Calculated properties

According to DFT (LDA), Ga3Al2P4Sb(11-20) (space group R3m) (7.9 Å thick film) has an electron affinity χ of 4.33 eV. At the rVV10 level, a free-standing 2D crystal of ZrS2I2 (space group C2/m) (2-layer-thick film) shows an electron affinity χ of 4.76 eV. According to DFT-r2SCAN, IrSiTe(010) (space group P2_1/c) (12.5 Å thick film) has an electron affinity χ of 4.80 eV. According to SOGGA, the (100) surface of In4GaN5 (space group Imm2) (3.4 Å film) has an electron affinity χ of 4.01 eV. According to r²SCAN+rVV10, a free-standing 2D crystal of SnFBr (space group P2_1/m) (2-layer-thick film) has an electron affinity χ of 2.07 eV. At the r²SCAN+D3(BJ) level, a free-standing 2D crystal of magnesium iodide (space group P3m1) (4-layer-thick film) shows an electron affinity χ of 2.58 eV. According to DFT-PBEsol, the (110) facet of cesium uranium silver selenide (CsUAgSe3) (space group Cmcm) (4.0 Å thick film) has an electron affinity χ of 3.32 eV. At the DFT-r2SCAN level, a slab model of the (110) surface of cesium thallium vanadium fluoride (Cs2TlVF6) (roughly 13 Å in thickness, outermost F sites occupied by Br) shows an electron affinity χ of 4.56 eV. At the r²SCAN+rVV10 level, the (110) facet of francium nickel chloride (Fr2NiCl6) (space group Fm-3m) (7.3 Å thick film) shows an electron affinity χ of 5.85 eV. According to DFT-PBEsol, iron(II) fluoride(110) (space group C2/m) (3.7 Å thick film) (remark: not the ground state) has an electron affinity χ of 4.92 eV. According to DFT-PBEsol, a slab model of the (10-10) surface of rubidium vanadium bromide (RbVBr3) (roughly 13 Å in thickness, outermost Rb sites occupied by K) has an electron affinity χ of 2.59 eV. According to HSEsol, aluminum niobate(010) (space group P2_12_12) (4.9 Å thick film) has an electron affinity χ of 3.53 eV. According to DFT (LDA), PtGeS(100) (space group Pca2_1) (11.7 Å thick film) has an electron affinity χ of 5.13 eV. According to BLYP, the (100) facet of barium strontium silicide (BaSrSi) (space group Pnma) (4.2 Å thick film) has an electron affinity χ of 1.92 eV. At the DFT (LDA) level, the (100) surface of LaInOSe2 (space group P4/nmm) (4.1 Å film) shows an electron affinity χ of 3.83 eV. According to DFT-r2SCAN, lead(II) oxide(010) (space group P2_12_12_1) (8.2 Å thick film) has an electron affinity χ of 2.18 eV. According to DFT-PBEsol, the (010) surface of BaScAuSe3 (space group P21/m) (10.2 Å film) has an electron affinity χ of 3.96 eV. At the N12 level, a free-standing 2D crystal of AlB2N3 (space group P6_3/mcm) (3-layer-thick film) shows an electron affinity χ of 1.63 eV. According to WC, a substitutional Bi impurity at the Te site (Bi(Te)) in a sheet of TeSe2 (sublattice concentration 1/12) (remark: doubtful: the cells may differ in a second way, such as a distortion that only some of them made, so their differences needn't come from the stated change) has an electron affinity χ of 4.52 eV. At the DFT (LDA) level, CdZn2SSe2(100) (space group I-4m2) (8.0 Å thick film) shows an electron affinity χ of 4.08 eV. According to DFT-r2SCAN, dittmarite-type KH2MnPO5(100) (5.7 Å thick film) (remark: not the ground state) has an electron affinity χ of 1.74 eV. According to r²SCAN+D3(BJ), the (100) facet of magnesium molybdenum nitride (Mg3MoN4) (space group C2/m) (9.0 Å thick film) has an electron affinity χ of 2.41 eV. According to DFT (LDA), Pb3Sn2S3Se2(110) (space group I4mm) (11.8 Å thick film) has an electron affinity χ of 3.65 eV. At the DFT-r2SCAN level, In4NP3(11-20) (space group P3m1) (8.0 Å thick film) shows an electron affinity χ of 4.31 eV.